| Compound | Space group | Functional | Remark | Formation energy from the elements [eV atom⁻¹] |
|---|---|---|---|---|
| TaV2W3 | Amm2, No. 38 | LDA | doubtful: it includes the strain energy of another functional's geometry | -0.04 |
| La2InCu | Fm-3m, No. 225 | PBEsol | - | -0.23 |
| CrMo3Ru2 | R-3m, No. 166 | HSE06 | - | 0.47 |
| YScGa2N4 | P4/mmm, No. 123 | PET-OMat-S (machine-learned potential) | - | -0.77 |